We ran MVS on the (1 0 0) Bi<sub>2</sub>AuPtBa surface in P2<sub>1</sub>/m (10.0 Å thin film) and found that its average DOS within approximately ±0.2 eV of the Fermi level is 0.376 states/eV per atom.

When Pb<sub>3</sub>CdZr<sub>5</sub> in P6<sub>3</sub>/mcm is calculated with DFT-PBEsol, the average DOS within approximately ±0.4 eV of the Fermi level is 0.754 states/eV per atom.

We ran DFT-PBEsol on AlZr<sub>2</sub>Mg in I4/mmm and found that its average DOS within approximately ±0.4 eV of the Fermi level is 0.852 states/eV per atom.

We ran r2SCAN0+SOC on spinel ZnGa2O4 in Fd-3m and found that its calculated width of the largest electronic gap close to E<sub>F</sub> is 5.549 eV and its calculated energy gap between occupied and unoccupied states is 5.549 eV.

When Nb6NiCu in I4/mmm is calculated with SG4, the average DOS within approximately ±0.4 eV of the Fermi level is 1.006 states/eV per atom.

We ran DFT-PBEsol on strontium at the calcium position (Sr<sub>Ca</sub>) (8-fold site) in Ca<sub>3</sub>C<sub>3</sub>Cl<sub>2</sub> in Cmcm (1 of 12 replaced) and found that its calculated width of the largest electronic gap close to E<sub>F</sub> is 1.214 eV and its calculated energy gap between occupied and unoccupied states is 1.214 eV.

We ran DFT-PBEsol on a (110) film of Ca2Sn2AsP (about 12 Å thick, with Ba for the outermost Ca) and found that its average DOS within approximately ±0.2 eV of the Fermi level is 0.271 states/eV per atom.

When PtSn<sub>4</sub>S<sub>3</sub>Se<sub>7</sub> in Cm is calculated with DFT-HSE06, the calculated minimum direct band gap is 1.645 eV.

When Cd<sub>3</sub>MgS<sub>2</sub>Se<sub>2</sub> in Fmm2 is calculated with DFT-HSE06, the calculated width of the largest electronic gap close to E<sub>F</sub> is 2.217 eV and the calculated energy gap between occupied and unoccupied states is 2.217 eV.

We ran DFT (LDA) on tin at the aluminum position (Sn<sub>Al</sub>) (site 1 of 5) in Al<sub>5</sub>Ga<sub>3</sub>N<sub>7</sub>P in P3m1 (1 of 15 replaced) (remark: doubtful: the moment doesn't fit the electron count, so bands are partly filled on this k-mesh) and found that its net spin magnetisation per cell is 0.535 μ_B and its highest spin magnetic moment among all atomic sites is 0.103 μ_B.

We ran r2SCAN+rVV10 on tin at the vanadium position (Sn<sub>V</sub>) in Cr<sub>3</sub>V<sub>2</sub> in I4/mmm (1 of 10 replaced) and found that its average DOS within approximately ±0.4 eV of the Fermi level is 0.860 states/eV per atom.

We ran DFT-r2SCAN on neutral antisite barium on the lanthanum sublattice (Ba<sub>La</sub>) in AuLaBaTe<sub>3</sub> in P2<sub>1</sub>/m (24-atom cell, chemical potentials of the pure elements) (remark: doubtful: it includes the strain energy of another functional's geometry) and found that its ΔE<sub>f</sub> is 1.34 eV.